Computed values

formula & space group & system & functional & remark & static dielectric constant & measured \\
\hline
strontium magnesium selenide SrMg2Se3 & No. 71 & with the lattice vectors of CaMg2Se3 & SG4 & - & 18.2 & - \\
sodium lithium rhodium hydride Na2LiRhH6 & No. 225 & - & r2SCAN+D3(BJ)-ATM & - & 9.7 & - \\
chalcopyrite zinc germanium phosphide & No. 122 & - & r2SCAN meta-GGA & - & 12.2 & static permittivity 11.48 (chalcopyrite) \\
ordered Cd0.8Mg0.2S0.8Se0.2 & No. 160 & (11-20) plane strained biaxially by +2.4% & GGA-PBEsol & doubtful & 9.8 & - \\
PbZn4Te2Se3 & No. 8 & with the lattice vectors of PbCd4Te2Se3 & GGA-PBEsol & - & 15.6 & - \\
cesium potassium zinc phosphide Cs2K2ZnP2 & No. 166 & (11-20) plane strained biaxially by -0.75% & GGA-PBEsol & - & 9.4 & - \\
t-lanthanum niobate & - & +3% [001] uniaxial strain, lateral dimensions fixed & GGA-PBEsol & - & 17.9 & unstrained LaNbO4 (phase not stated): static permittivity 19.3 (ceramic, sintered at 1250 C) \\
Ru3As7P5 & No. 1 & - & GGA-PBEsol & doubtful & 25.9 & - \\
potassium thallium indium chloride K2TlInCl8 & No. 82 & - & GGA-PBEsol & - & 8.3 & - \\
indium niobium fluoride InNbF6 & No. 225 & - & GGA-PBEsol & - & 8.6 & - \\
francium sulfide Fr2S3 & No. 36 & - & r2SCAN meta-GGA & - & 7.5 & - \\
zinc hafnium oxide ZnHfO3 & No. 161 & - & GGA-PBEsol & - & 30.0 & - \\